Crystal	Space group	Case	Theory	Remark	Result	lab value
(110) zincblende BN surface	-	film 9.0 angstroms in thickness	HSEsol	-	IP 7.57 eV	-
ZrO2	-	(100) film, about 8 Å thick, with Se for the outermost O	PBE0@PBE	-	computed bandgap 3.77 eV	-
Fe2PtPd	Pmmm	-	DFT-PBEsol	-	ΔH_f -0.14 eV per atom	-
Zn3CdS2SeTe	Cm	-	PET-MAD-S 1.6 (machine-learned potential)	-	transverse wave speed c_T in a polycrystalline solid 2.183 km s⁻¹; Debye temperature from elastic constants 252.5 K	-
YCl	R-3m	-	PET-MAD-S 1.6 (machine-learned potential)	doubtful: it includes the strain energy of another functional's geometry	ΔH_f -1.71 eV per atom	-
SnGe3	Pmn21	neutral tin self-interstitial, in the tin-rich limit, using a cell of 32 atoms	DFT-r2SCAN	-	defect formation energy 2.92 eV	-
(110) zincblende InSb surface	F-43m	film 7.0 angstroms in thickness	r2SCAN+rVV10	-	E_vac − E_CBM 4.33 eV	electron affinity = 4.59 eV (single crystal, (110) face, photoelectric threshold minus gap)
(11-20) NiCuAl surface	P3m1	film 4.0 angstroms in thickness	DFT-PBE	-	surface formation energy 1.56 J/m2	-
(110) VCoSi surface	F-43m	film 11.5 angstroms in thickness	DFT-PBEsol	doubtful: it includes the strain energy of another functional's geometry	surface formation energy 2.96 J/m2	-
(001) LiH surface	Fm-3m	film 16.1 angstroms in thickness	PBE0@PBE	-	IP 5.09 eV	-
PtBi2	I4/mmm	-	MACE-MPA-0 (machine-learned potential)	without LO-TO splitting	maximum zone-center phonon frequency (no LO-TO splitting) 89 cm-1	-
Al4P2AsSb	P-42m	neutral aluminum-site vacancy, periodic cell with 32 atoms	DFT-PBE	-	mean radial displacement of the defect's first coordination shell (positive outward) -0.232 Å; max. displacement of host atoms 0.736 Å	-
Y3In2Al2GaN8	Cm	Ca substituting for Y (site 3 of 3), 1 in 6	r2SCAN+D3(BJ)	-	ΔE_sub 2.37 eV	-
(100) MnFeNi2 surface	I-4m2	film 3.6 angstroms in thickness	MACE-MPA-0 (machine-learned potential)	-	surface formation energy 1.93 J/m2	-
(010) MnFe3 surface	C2/m	film 3.6 angstroms in thickness	DFT (LDA)	doubtful	mean nearest-neighbour (NN) spacing 2.207 Å; extent of the slab's atomic coordinates along the surface normal 2.193 Å; shortest interatomic distance 2.061 Å	-
Ga4AlAs5	R3m	neutral gallium-site vacancy (site 1 of 4), periodic cell with 30 atoms	DFT-PBE	-	mean radial displacement of the defect's first coordination shell (positive outward) -0.233 Å; max. displacement of host atoms 0.256 Å	-
HfZrSe4	I-4m2	(100) surface, 7.9 Å film	DFT-PBE	doubtful: the cell's symmetry or starting geometry may have kept it from a lower structure	E_vac − E_CBM 5.03 eV	-
Y2TaNbO8	P2	-	HSE06@PBE	-	computed largest E_g near the Fermi energy 5.559 eV; computed energy gap between occupied and unoccupied states 5.559 eV	-
Si2C	C2221	-	DFT-PBEsol	-	density of states within about 0.4 eV of the Fermi energy 0.066 states/eV per atom	-
Ga3As2Sb	Imm2	(010) surface, 12.6 Å film	DFT (LDA)	doubtful: it includes the strain energy of another functional's geometry	surface formation energy 0.78 J/m2	-
LuVAs2Cl2	Pm	2D sheet, layer number N = 1	vdW-DF-C09	doubtful	E_vac − E_CBM 4.97 eV	-
(010) ZrNiSi2 surface	Pmn21	film 11.3 angstroms in thickness	revPBE	-	density of states within about 0.2 eV of the Fermi energy 0.496 states/eV per atom	-
SnGeSi4O12	C2	-	WC	-	reciprocal of the direction-averaged inverse hole effective mass 3.123 m0; E_mix (ref. GeSi2O6 and SnSi2O6, both C2) 2.718 meV atom⁻¹	-
marcasite FeTe2	Pnnm	(010) surface, 15.4 Å film	rSCAN	doubtful	computed bandgap 0.00 eV	bulk FeTe2 (marcasite, Pnnm): band gap = 0.92 eV (polycrystal, thermal gap, from data above 600 K)
NbWSe4	Cm	-	r2SCAN+D3(BJ)	-	average layer-to-layer distance 6.386 Å	-
(110) K2BrI surface	P4/mmm	film 5.9 angstroms in thickness	DFT-PBE	-	IP 5.28 eV	-
GeBi2SeTe3	R3m	2D sheet, layer number N = 1	LAK	doubtful	E_vac − E_CBM 4.03 eV	-
Hg3Zn3S5Se	P3m1	-	HSE06+D3(BJ)	-	computed largest E_g near the Fermi energy 0.560 eV; computed energy gap between occupied and unoccupied states 0.560 eV	-
AuIn2AgSn	Amm2	-	DFT-PBEsol	doubtful	density of states within about 0.4 eV of the Fermi energy 0.382 states/eV per atom	-
CaMg4Hf	P-6m2	-	DFT-r2SCAN	-	density of states within about 0.4 eV of the Fermi energy 0.877 states/eV per atom	-
(001) WGe2 surface	I4/mmm	film 8.3 angstroms in thickness	rVV10	-	density of states within about 0.2 eV of the Fermi energy 0.651 states/eV per atom	-
ZrSiC2	P63mc	-	DFT-PBEsol	without LO-TO splitting	maximum zone-center phonon frequency (no LO-TO splitting) 822 cm-1	-